Computed values

* isolated neutral Fe–Ta atom pair, most stable electronic state found within the spin-unrestricted approach: scalar-relativistic ωB97M-V (remark: unlike r2SCAN's) number of spin-up minus spin-down electrons with the atoms 0.4 Å apart 3, number of spin-up minus spin-down electrons with the atoms 0.7 Å apart 1
* TiAl3 in I4/mmm, vacancy-mediated migration of Zr, substitutional on the Al site, paired with V_Al: optB86b-vdW on r2SCAN geometries (remark: the same calculation in r2SCAN missed its lab check; an upper bound) activation energy of diffusion at a fixed vacancy concentration 0.93 eV
* clean tungsten (110) surface, reaction CHO2* → H* + CO2 at a full inhibitor layer of HCOOH (bound by HCOOH → CHO2* + ½ H2; 7.4 per nm²), 1.48 nm² supercell: r2SCAN+rVV10 (remark: this method missed its lab check on layers' densities and losses; a higher saddle may lie on the way) reaction barrier 1.58 eV
* In-Ga-Zn oxide (amorphous, 5:1:3 metal atomic ratio), Ga atom (bonded to 4 O at 1.82 to 1.90 Å), defect-free, melt-quenched sample 2: r2SCAN with semicore states (remark: such values missed their lab check; a learned potential made the glass) ⁷¹Ga quadrupole coupling constant (C_Q) 18.5 MHz
* gaseous IrFCl3⁺, singlet, cation of: trichlorofluoroiridium: ωB97X-D3(BJ) R_Ir–F 1.804 Å, centre-to-ligand Ir–Cl distance 2.144 Å, Cl-Ir-Cl bond angle 102 °, angle subtended at Ir by Cl and F 116 °
* SiO2 on polar 4H-SiC surfaces, C atom (bonded to 1 F at 1.33 Å and 3 Si at 1.99 to 2.03 Å; bonded to the added F; 0.4 Å into the amorphous SiO2 from the interface at the Si face (0001) of 4H-SiC) at a C dangling bond (backed by three Si, a C adatom over a second-layer C) with added F (charge 0; 1.1 Å into the amorphous SiO2 from the interface at the Si face (0001) of 4H-SiC) in a stack: PBEsol ΔSCF on HSE06 geometries (remark: atoms' shifts narrowly missed their lab check; one small model of the interface; includes this model's interface dipole) C 1s core-level shift (CLS) referenced to the average binding energy inside the 4H-SiC with the defect absent 2.35 eV, C 1s ΔBE (initial-state part, ref. mean BE inside 4H-SiC without the defect) 2.58 eV, core-hole screening component of the carbon 1s XPS shift from the mean peak position inside the 4H-SiC without the defect -0.23 eV
* amorphous sp²-bonded BN, reaction B-N + HF → B-F + H-N of one molecule with one B-N bond, at one 1.44 Å bond picked as typical, with the attacked B bonded to 3 N, and the leaving N to 3 B at angles of 104° and 120° to the bond: rev-vdW-DF2 on r2SCAN+rVV10 geometries (remark: the same calculation in r2SCAN+rVV10 missed its lab check on reaction energies; the glass is a bond-switching model; the molecule falls apart with no barrier) product-state energy with the free molecule plus empty glass as the zero of energy (negative = more stable) -0.67 eV
* SiO on the (321) surface of molybdenum: r2SCAN+rVV10//rev-vdW-DF2 (remark: the same calculation in rev-vdW-DF2 missed its lab check) chemisorption or physisorption energy (negative if bound) -5.09 eV, reaction energy to form it from the gases H2O, SiH4 and H2 -3.34 eV
* 4H-SiC, vanadium-for-C substitution, 4H, C k site, +3 charge state, off-center V, resembling a vacancy–interstitial pair, free-carrier scattering neglected, defect concentration 1×10²⁰ cm⁻³: r2SCAN + T-matrix and Boltzmann transport (remark: this method missed its lab check on dopants that give free carriers; the defect's scattering is probably a little low) ⟨τph-def⁻¹⟩ at 2 THz (IFC perturbation only) 0.53 ns⁻¹, ⟨τph-def⁻¹⟩ at 3 THz (IFC perturbation only) 3.9 ns⁻¹, ⟨τph-def⁻¹⟩ at 4 THz (IFC perturbation only) 26 ns⁻¹, ⟨τph-def⁻¹⟩ at 6 THz (IFC perturbation only) 150 ns⁻¹, ⟨τph-def⁻¹⟩ at 8 THz (IFC perturbation only) 180 ns⁻¹, ⟨τph-def⁻¹⟩ at 12 THz (IFC perturbation only) 230 ns⁻¹
* clean (100) surface of TiN, reaction Mo(NMe2)4 → C8H23MoN4* + H* (by C-H scission, on the surface's metal atoms; Mo(NMe2)4 = tetrakis(dimethylamido)molybdenum) at a full inhibitor layer of bis(dimethylamino)dimethylsilane (bound by SiMe2(NMe2)2 → SiC4H12N* + C2H6N*; 1.1 per nm²), less one molecule per cell,, 1.78 nm² supercell: r2SCAN+rVV10 transition-state Bader charge of the reacting Ti atom 1.82 e, transition-state Bader charge of the reacting C atom 0.09 e, transition-state Bader charge of the reacting H atom -0.22 e
* N2H4* → 2 NH2* step on Rh(111) bearing an adlayer of 7.9 NH/nm², surface cell area 1.01 nm²: RPBE//rev-vdW-DF2 (remark: the layer rearranges into a higher form than its reference, and a lower one may exist; the barrier may be too high, as the path starts above the reactants' lowest state; the reactant is unbound in this method, so this means little) barrier height from the adsorbed reactant to the transition state 1.10 eV
* diamond cubic Si in Fd-3m, interstitial P: hybrid DFT (HSE06) (remark: a lower state may be missing; this method missed its lab check) most positive stable charge 1 e, lowest thermodynamically stable charge state -1 e
* 67° (-4 7 -1)/(1 -6 13) asymmetric grain boundary in C11b WSi2: PBEsol + Landauer transport (remark: the same calculation in r2SCAN missed its lab check on pure metals' clean boundaries; sensitive to the cell, as the crystal has few channels) RA product 46.1 fΩ m², mean electron reflection probability for incidence from the (-4 7 -1) grain 86.4 %, mean electron reflection probability for incidence from the (1 -6 13) grain 88.7 %, Landauer conductance divided by cross-sectional area 0.01900 ×10¹⁵ S/m²
* gaseous CoOCl2, name: dichlorooxocobalt: B2GP-PLYP-D3(BJ)//ωB97X-D3(BJ) (remark: not checked against measurements; the double hybrid and the other functionals disagree) EA_ad 5.38 eV
* gaseous SiCl3F, 10 Pa in 100 Pa of N2: unimolecular rate theory on ωB97M-V//PBE0-D3(BJ) (remark: this method missed its lab check on main-group rates) log10 of the upper limit to the total single-step unimolecular decomposition rate in s⁻¹ at 100 °C -49.0, log10 of the upper limit to the total single-step unimolecular decomposition rate in s⁻¹ at 200 °C -35.3, log10 of the upper limit to the total single-step unimolecular decomposition rate in s⁻¹ at 300 °C -26.5, log10 of the upper limit to the total single-step unimolecular decomposition rate in s⁻¹ at 400 °C -20.4
* wurtzite AlN containing 16.7 at.% gallium relative to total cations, stress-free, Al40Ga8N48 SQS supercell, one configuration, monodomain: hybrid DFT (HSE06) (remark: not checked against measurements) stiffness matrix element C11 400 GPa, stiffness matrix element C12 140 GPa, stiffness matrix element C13 106 GPa, stiffness matrix element C33 391 GPa, stiffness matrix element C44 117 GPa